First-principles data

| Compound | Symmetry | Functional | Enthalpy of formation [eV per atom] |
|---|---|---|---|
| C8H16B2CaN4 | Ccce | r²SCAN+rVV10 | -0.12 |
| BaNi4Si4 | I4/m | r2SCAN | -0.47 |
| tetragonal TiMn2B2 | I4/mmm, no. 139 | r2SCAN | -0.46 |
| K2LiFeH6 | P-3m1 | r2SCAN | -0.28 |
| orthorhombic Sr2Pt3Si | Pmm2, no. 25 | r2SCAN | -0.92 |
| orthorhombic Ti4CSb2 | Pbam, no. 55 | r2SCAN | -0.67 |
| Sr3CoSb2O9 | C2/m | r²SCAN+U | -2.38 |
| orthorhombic SrFePdAl5 | Imm2, no. 44 | r2SCAN | -0.40 |
| C14H11F6N2OP | P-1 | r²SCAN+rVV10 | -0.66 |
| monoclinic C15H17NO3 | P21, no. 4 | r²SCAN+rVV10 | -0.20 |
| triclinic C19H15BBrNO2 | P-1, no. 2 | r²SCAN+rVV10 | -0.17 |
| tetragonal CoRhIr6 | P4/mmm, no. 123 | r2SCAN | 0.01 |
| orthorhombic ZrRuRhPt | Pmmm, no. 47 | r2SCAN | -0.71 |
| orthorhombic Ba2Ir3As4 | Fmmm, no. 69 | r2SCAN | -0.73 |
| KNaCeBr6 | P42nm | r²SCAN+rVV10 | -1.80 |
| cubic Rb2HgTe | Fm-3m, no. 225 | r²SCAN+rVV10 | -0.90 |
| rhombohedral Rh3AgIn4 | R-3m, no. 166 | r2SCAN | -0.36 |
| monoclinic Rb3ScS3 | C2/m, no. 12 | r²SCAN+rVV10 | -1.69 |
| orthorhombic Ca3Pd4Sb4 | Immm, no. 71 | r2SCAN | -0.91 |
| orthorhombic NaTlO | Pmmn, no. 59 | r²SCAN+rVV10 | -1.07 |
| Ti3Ag | P4/nmm | r2SCAN | 0.03 |
| monoclinic Eu2AlH7 | C2/c, no. 15 | r2SCAN | -0.51 |
| monoclinic TlCaTiBr6 | C2/c, no. 15 | r²SCAN+U+rVV10 | -1.59 |
| orthorhombic TiCuGaAl | Pmmm, no. 47 | r2SCAN | -0.41 |